| crystal | space group | system | functional | remark | result |
|---|---|---|---|---|---|
| AlInSb2 | R3m | - | DFT (PBEsol) | doubtful: the gap is so narrow that the bands may be crossed or inverted | calculated energy band gap 0.13 eV |
| GeO8Si2Ti | Immm | biaxially strained by -2% in the (100) plane | DFT (PBEsol) | - | calculated direct band gap 1.578 eV |
| hexagonal SeZn | - | biaxially strained by +1.5% in the (0001) plane | Stillinger-Weber (force field) | - | strain-induced change in total energy 3.655 meV atom⁻¹; half-trace of the in-plane stress tensor (compression negative) 1.752 GPa |
| Hf3N4Ti | P2_1/m | biaxially strained by -1.2% in the (100) plane | PET-OMat-S (machine-learned potential) | - | volume 11.1 A^3/atom |